First-principles data

PBEsol run on Sr4RhAg, thin film exposing the (010) face, around 14 Å in thickness, indices relative to the ordered structure's axes, outermost Sr exchanged for La finished: average nearest-neighbor distance ⟨d_NN⟩ = 2.992 angstrom, thickness excluding van der Waals radii = 11.64 angstrom, nearest-neighbour distance from a substitution site to the rest of the slab = 2.673 angstrom